DFT results

Calculations on a gold dopant on a scandium site in wolframite-type TaScO4 (1-in-4 replacement) with optB88-vdW yield a M_tot per cell of 1.991 μB and a max. atomic spin moment m_s of 0.839 μB.
Calculations on the (110) surface plane of NiIr3 in No. 47 (4.4 Å thick layer) with DFT-r2SCAN yield a surface energy per unit area of 2.40 J/m2.
With DFT-HSE06, we obtain for a neutral Cu-on-Te antisite in Rb2Cu2STe in Amm2 (36-atom cell) a calculated electronic gap between occupied and empty levels of 1.032 eV, a M_tot per cell of 1 μB and a max. atomic spin moment m_s of 0.092 μB.
With DFT-r2SCAN, we obtain for a neutral lanthanum monovacancy (site 3 of 4) in Sn4La10O3 in No. 139 (supercell of 34 atoms) a DOS within ~0.4 eV of E_F of 0.794 states/eV per atom.
With DFT-r2SCAN, we obtain for Ni substituting for Pt in fluorite-type PtSn2 in Fm-3m (1 in 8) a unit cell dimension a of 6.455 Å, an average distance from the dopant site to its 8 nearest neighbors of 2.731 Å and a volume change per atom of -1.321 %.
Calculations on the (110) surface plane of Zn2IrTi in No. 216 (10.8 Å thick layer) with DFT-r2SCAN yield a calculated band gap of 0.00 eV.
Calculations on the (100) surface plane of CuMoTi in No. 129 (6.2 Å thick layer) with DFT-HSE06 yield a calculated band gap of 0.00 eV.
With DFT-PBEsol, we obtain for the (11-20) surface plane of Cd2KRbAs2 in No. 164 (6.8 Å thick layer) a surface energy per unit area of 0.49 J/m2.
With DFT (LDA), we obtain for the (010) surface plane of HgCsBrI2 in No. 11 (6.7 Å thick layer) an ionization potential (IP) of 6.45 eV.
Calculations on a neutral Fe vacancy (site 4 of 4) in Fe4Co5Ni7 in P2/m (32-atom cell) with HISS yield a DOS within ~0.4 eV of E_F of 0.223 states/eV per atom, a spin polarization near the Fermi level of -10.30 %, a M_tot per cell of 54.05 μB and a max. atomic spin moment m_s of 3.420 μB.
With rev-vdW-DF2, we obtain for a 2D slab of InSiS3 in No. 162 (1-layer-thick film) an EA of 4.66 eV.
Calculations on a neutral titanium monovacancy (site 3 of 4) in Ti3Se5 in No. 2 (supercell of 32 atoms, under titanium-rich conditions) with DFT-HSE06 (remark: doubtful: it includes the strain energy of another functional's geometry) yield an E_form of 3.43 eV.